Simulation summary

compound & space group & method & hyperbolic bandwidth [eV] & average interband contribution to Im(ε) in the 800–2500 nm range \\
\hline
NiPt3Zn4 & I4/mmm & r2SCAN & 0.00 & 17 \\